Simulation summary

Formula; Symmetry; Functional; Result
Hf6Be23; Fm-3m; a learned potential, harmonic, on a structure that the potential relaxed and DFT didn't; "lowest zone-center optical phonon frequency (MLIP, imaginary shown as negative) 57 cm-1; MLIP highest zone-center phonon frequency without the non-analytical correction 633 cm-1; MLIP-predicted frequency of the softest cell-doubling mode (negative for an unstable mode) 35 cm-1; frequency of the most unstable phonon mode with a machine-learned interatomic potential (negative, or 0 if all modes are stable) 0 cm-1; MLIP maximum phonon frequency 640 cm-1; mean phonon frequency ⟨ω⟩ (MLIP) 403 cm-1"
Sr2VO3N; I4mm; a learned potential, harmonic, on a structure that the potential relaxed and DFT didn't; "lowest zone-center optical phonon frequency (MLIP, imaginary shown as negative) -99 cm-1; MLIP highest zone-center phonon frequency without the non-analytical correction 872 cm-1; MLIP-predicted frequency of the softest cell-doubling mode (negative for an unstable mode) -96 cm-1; frequency of the most unstable phonon mode with a machine-learned interatomic potential (negative, or 0 if all modes are stable) -99 cm-1; MLIP maximum phonon frequency 919 cm-1"